Simulation summary

With HSE, we obtain for KAuTe2 (C2/m) a theoretical band gap of 0.8 eV. Calculations on orthorhombic W2LuRbO8 (Pbcn) with HSE yield a theoretical band gap of 5.9 eV.